Task: estimate the GGA-PBEsol result for ST12 Ge (-1.5% isotropic strain within the (100) plane).
Answer: optical absorption threshold at 10 per micron 0.966 eV, reflectance R at λ = 589 nm 65.49 %, index of refraction at 589 nm 5.995, optical extinction coefficient at a wavelength of 589 nm 4.533, index of refraction at 193 nm 0.754 and optical extinction coefficient at a wavelength of 193 nm 2.535
Measurements on unstrained Ge (Fd-3m) find a refractive index of 4 (rounded).

Q: What does GGA-PBEsol give for MgSnO3 [P4/mbm, no. 127]?
A: The optical absorption threshold at 10 per micron is 3.536 eV, the reflectance R at λ = 589 nm is 13.79 %, the index of refraction at 589 nm is 2.173, the optical extinction coefficient at a wavelength of 589 nm is 0.122, the index of refraction at 193 nm is 2.203 and the optical extinction coefficient at a wavelength of 193 nm is 0.760.

Q: What does LC-ωPBE give for CuSO4 [C2/c, no. 15] (remark: doubtful)?
A: The optical absorption threshold at 10 per micron is 9.759 eV, the reflectance R at λ = 589 nm is 4.427 %, the index of refraction at 589 nm is 1.533, the optical extinction coefficient at a wavelength of 589 nm is 0.000, the index of refraction at 193 nm is 1.612 and the optical extinction coefficient at a wavelength of 193 nm is 0.000.
Experimentally, CuSO4 (orthorhombic) has a refractive index of 1.739 (single value listed).

Task: estimate the r²SCAN result for B8N2AsP3Sb2 [C2, no. 5].
Answer: optical absorption threshold at 10 per micron 2.963 eV, reflectance R at λ = 589 nm 30.91 %, index of refraction at 589 nm 3.504, optical extinction coefficient at a wavelength of 589 nm 0.005, index of refraction at 193 nm 2.620 and optical extinction coefficient at a wavelength of 193 nm 2.856

Q: What does LAK give for Al4CO4 [Cmc2_1, no. 36]?
A: The optical absorption threshold at 10 per micron is 5.825 eV, the reflectance R at λ = 589 nm is 7.859 %, the index of refraction at 589 nm is 1.779, the optical extinction coefficient at a wavelength of 589 nm is 0.000, the index of refraction at 193 nm is 2.223 and the optical extinction coefficient at a wavelength of 193 nm is 0.299.
In the lab, Al4CO4 (orthorhombic) shows a refractive index of 2.01 (at 589 nm, greatest principal value).

Q: What does r²SCAN give for CrSi2 [Fddd]?
A: The optical absorption threshold at 10 per micron is 0.979 eV, the reflectance R at λ = 589 nm is 50.25 %, the index of refraction at 589 nm is 4.359, the optical extinction coefficient at a wavelength of 589 nm is 2.515, the index of refraction at 193 nm is 2.662 and the optical extinction coefficient at a wavelength of 193 nm is 3.948.
In the lab, CrSi2 (P6222) shows a refractive index of 2.732 (at 619.9 nm, polycrystalline film).

Task: estimate the revPBE0 result for Cs2PbZn2S4 [C2/m, no. 12] (+1.6% isotropic strain within the (001) plane).
Answer: optical absorption threshold at 10 per micron 4.369 eV, reflectance R at λ = 589 nm 15.12 %, index of refraction at 589 nm 2.273, optical extinction coefficient at a wavelength of 589 nm 0.000, index of refraction at 193 nm 2.230 and optical extinction coefficient at a wavelength of 193 nm 1.544

Q: What does HSE give for Ga2SeSTe [Cc, no. 9] (+3% shear deformation between [010] and [001])?
A: The optical absorption threshold at 10 per micron is 3.223 eV, the reflectance R at λ = 589 nm is 20.88 %, the index of refraction at 589 nm is 2.683, the optical extinction coefficient at a wavelength of 589 nm is 0.000, the index of refraction at 193 nm is 2.375 and the optical extinction coefficient at a wavelength of 193 nm is 2.093.

Task: estimate the r²SCAN result for akimotoite (MgSiO3) [R-3, no. 148] (biaxially strained by +3% in the (11-20) plane, cell otherwise fixed).
Answer: optical absorption threshold at 10 per micron 7.259 eV, reflectance R at λ = 589 nm 7.063 %, index of refraction at 589 nm 1.724, optical extinction coefficient at a wavelength of 589 nm 0.000, index of refraction at 193 nm 1.985 and optical extinction coefficient at a wavelength of 193 nm 0.012
As measured, unstrained MgSiO3 (clinoenstatite, P21/c) has a refractive index of 1.66 (at 589 nm).

Task: estimate the evGW0@PBEsol result for Ba2HfGeO6 [P4/mmm].
Answer: optical absorption threshold at 10 per micron 6.202 eV, reflectance R at λ = 589 nm 11.15 %, index of refraction at 589 nm 2.002, optical extinction coefficient at a wavelength of 589 nm 0.000, index of refraction at 193 nm 2.487 and optical extinction coefficient at a wavelength of 193 nm 0.221

Task: estimate the r²SCAN+D3(BJ) result for SnS2 [P6_3/mmc, no. 194].
Answer: optical absorption threshold at 10 per micron 1.985 eV, reflectance R at λ = 589 nm 32.19 %, index of refraction at 589 nm 3.479, optical extinction coefficient at a wavelength of 589 nm 0.678, index of refraction at 193 nm 2.670 and optical extinction coefficient at a wavelength of 193 nm 2.547
In the lab, SnS2 (P-3m1) shows a refractive index of 2.85 (at 589 nm, middle principal value).

Q: What does r²SCAN+rVV10 give for YLuTa2N4O2 [Fmm2, no. 42] (in the LaLuTa2N4O2 lattice)?
A: The optical absorption threshold at 10 per micron is 2.100 eV, the reflectance R at λ = 589 nm is 32.25 %, the index of refraction at 589 nm is 3.560, the optical extinction coefficient at a wavelength of 589 nm is 0.474, the index of refraction at 193 nm is 2.055 and the optical extinction coefficient at a wavelength of 193 nm is 1.514.

Task: estimate the r²SCAN result for KNbO3 [Pm-3m, no. 221] (uniaxial strain ∥ [001]: -0.5%).
Answer: optical absorption threshold at 10 per micron 2.833 eV, reflectance R at λ = 589 nm 20.05 %, index of refraction at 589 nm 2.622, optical extinction coefficient at a wavelength of 589 nm 0.000 and index of refraction at 193 nm 1.340
As measured, unstrained KNbO3 (Amm2) has a refractive index of 2.33 (at 633 nm).

Task: estimate the HSE result for Pb4CdSeTe4 [I4/mmm].
Answer: optical absorption threshold at 10 per micron 1.592 eV, reflectance R at λ = 589 nm 58.32 %, index of refraction at 589 nm 5.936, optical extinction coefficient at a wavelength of 589 nm 2.976, index of refraction at 193 nm 1.212 and optical extinction coefficient at a wavelength of 193 nm 1.335

Task: estimate the r²SCANh result for Li2AgF3 [P-3m1, no. 164] (pressure: 3 GPa).
Answer: optical absorption threshold at 10 per micron 5.271 eV, reflectance R at λ = 589 nm 6.244 %, index of refraction at 589 nm 1.666, optical extinction coefficient at a wavelength of 589 nm 0.000, index of refraction at 193 nm 1.785 and optical extinction coefficient at a wavelength of 193 nm 0.618

Q: What does GW (G0W0 from r²SCAN) give for Bi2GeN2O2 [P-3m1, no. 164]?
A: The optical absorption threshold at 10 per micron is 2.859 eV, the reflectance R at λ = 589 nm is 25.32 %, the index of refraction at 589 nm is 3.022, the optical extinction coefficient at a wavelength of 589 nm is 0.096, the index of refraction at 193 nm is 1.960 and the optical extinction coefficient at a wavelength of 193 nm is 1.855.

Q: What does GW (G0W0 from r²SCAN) give for Sr3MoO6 [C2/m, no. 12] (pressure: 20 GPa)?
A: The optical absorption threshold at 10 per micron is 4.609 eV, the reflectance R at λ = 589 nm is 13.24 %, the index of refraction at 589 nm is 2.144, the optical extinction coefficient at a wavelength of 589 nm is 0.000, the index of refraction at 193 nm is 1.626 and the optical extinction coefficient at a wavelength of 193 nm is 1.288.

Task: estimate the r²SCAN result for In4Ga3AlP8 [P-4m2].
Answer: optical absorption threshold at 10 per micron 2.632 eV, reflectance R at λ = 589 nm 32.20 %, index of refraction at 589 nm 3.614 and optical extinction coefficient at a wavelength of 193 nm 2.625

Q: What does DD-r²SCANH give for AlSCl [R3m, no. 160] (uniaxial strain ∥ [11-20]: +0.8%)?
A: The optical absorption threshold at 10 per micron is 7.470 eV, the reflectance R at λ = 589 nm is 9.018 %, the index of refraction at 589 nm is 1.858, the optical extinction coefficient at a wavelength of 589 nm is 0.000, the index of refraction at 193 nm is 2.267 and the optical extinction coefficient at a wavelength of 193 nm is 0.004.

Task: estimate the HSE result for pyrite-type GeN2.
Answer: optical absorption threshold at 10 per micron 4.938 eV, reflectance R at λ = 589 nm 17.48 %, index of refraction at 589 nm 2.437, optical extinction coefficient at a wavelength of 589 nm 0.000, index of refraction at 193 nm 3.179 and optical extinction coefficient at a wavelength of 193 nm 0.440

Task: estimate the TASK result for BaCaGeS4 [P2_1/m, no. 11].
Answer: optical absorption threshold at 10 per micron 4.660 eV, reflectance R at λ = 589 nm 13.10 %, index of refraction at 589 nm 2.135, optical extinction coefficient at a wavelength of 589 nm 0.000, index of refraction at 193 nm 2.778 and optical extinction coefficient at a wavelength of 193 nm 1.044

Q: What does r²SCAN give for Cu2CdSiTe4 [Aem2, no. 39]?
A: The optical absorption threshold at 10 per micron is 1.452 eV, the reflectance R at λ = 589 nm is 30.53 %, the index of refraction at 589 nm is 3.292, the optical extinction coefficient at a wavelength of 589 nm is 0.731, the index of refraction at 193 nm is 1.704 and the optical extinction coefficient at a wavelength of 193 nm is 2.125.

Task: estimate the r²SCAN result for MgLa2PbO6 [R-3, no. 148].
Answer: optical absorption threshold at 10 per micron 3.696 eV, reflectance R at λ = 589 nm 14.75 %, index of refraction at 589 nm 2.247, optical extinction coefficient at a wavelength of 589 nm 0.000, index of refraction at 193 nm 2.426 and optical extinction coefficient at a wavelength of 193 nm 0.829

Q: What does r²SCAN give for LuTaO4 [I4_1/amd, no. 141]?
A: The optical absorption threshold at 10 per micron is 5.817 eV, the reflectance R at λ = 589 nm is 11.78 %, the index of refraction at 589 nm is 2.045, the optical extinction coefficient at a wavelength of 589 nm is 0.000, the index of refraction at 193 nm is 3.079 and the optical extinction coefficient at a wavelength of 193 nm is 1.012.

Task: estimate the HSE12s result for LiAgAl2Sn2Se8 [Imm2].
Answer: optical absorption threshold at 10 per micron 2.805 eV, reflectance R at λ = 589 nm 24.20 %, index of refraction at 589 nm 2.881, optical extinction coefficient at a wavelength of 589 nm 0.376, index of refraction at 193 nm 2.292 and optical extinction coefficient at a wavelength of 193 nm 2.392

Q: What does mBJ give for SnO2 [Ama2]?
A: The optical absorption threshold at 10 per micron is 4.829 eV, the reflectance R at λ = 589 nm is 4.192 %, the index of refraction at 589 nm is 1.515, the optical extinction coefficient at a wavelength of 589 nm is 0.000, the index of refraction at 193 nm is 1.349 and the optical extinction coefficient at a wavelength of 193 nm is 0.525.
In experiments on SnO2 (rutile, P42/mnm), the refractive index is 2.006.

Q: What does r²SCAN give for K2PdSe2 [Cmc2_1, no. 36] (in the K2PdS2 lattice)?
A: The optical absorption threshold at 10 per micron is 2.044 eV, the index of refraction at 589 nm is 3.366, the index of refraction at 193 nm is 1.574 and the optical extinction coefficient at a wavelength of 193 nm is 1.072.

Task: estimate the HSE result for CsLi3Ta4O12 [Im-3, no. 204].
Answer: optical absorption threshold at 10 per micron 4.230 eV, reflectance R at λ = 589 nm 15.00 %, index of refraction at 589 nm 2.264, optical extinction coefficient at a wavelength of 589 nm 0.000, index of refraction at 193 nm 2.336 and optical extinction coefficient at a wavelength of 193 nm 1.363

Task: estimate the r²SCAN result for RaPtCl6 [R-3m].
Answer: optical absorption threshold at 10 per micron 2.626 eV, reflectance R at λ = 589 nm 18.32 %, index of refraction at 589 nm 2.495, optical extinction coefficient at a wavelength of 589 nm 0.054, index of refraction at 193 nm 1.363 and optical extinction coefficient at a wavelength of 193 nm 0.182

Q: What does HSE give for RbKNaAs [P6_3mc, no. 186]?
A: The optical absorption threshold at 10 per micron is 2.019 eV, the reflectance R at λ = 589 nm is 30.23 %, the index of refraction at 589 nm is 3.300, the optical extinction coefficient at a wavelength of 589 nm is 0.657, the index of refraction at 193 nm is 0.724 and the optical extinction coefficient at a wavelength of 193 nm is 0.947.

Task: estimate the HSE06+D3 result for H8TiN2F6 [P-3m1, no. 164] (pressure: 1 GPa).
Answer: optical absorption threshold at 10 per micron 7.327 eV, reflectance R at λ = 589 nm 4.033 %, index of refraction at 589 nm 1.503, optical extinction coefficient at a wavelength of 589 nm 0.000, index of refraction at 193 nm 1.711 and optical extinction coefficient at a wavelength of 193 nm 0.000

Task: estimate the GGA-PBEsol result for SrTaNO2 [Pmc2_1, no. 26] (uniaxial strain ∥ [010]: +2%).
Answer: optical absorption threshold at 10 per micron 2.644 eV, reflectance R at λ = 589 nm 22.82 %, index of refraction at 589 nm 2.796, optical extinction coefficient at a wavelength of 589 nm 0.285 and index of refraction at 193 nm 1.696